DFT results

According to r²SCAN, Ca2YAl in P4mm has a CIELAB lightness L* of 81, a CIELAB a* of 3, a CIELAB b* of 10 and a chroma C* of 10.

According to r²SCAN, tetragonal Ca2Zn3Ga4Al in P-4m2 has an Al 3p orbital occupancy per atom of 2.4 and an aluminum 3p band centre (filled states only, Fermi level at zero) of -3.81 eV.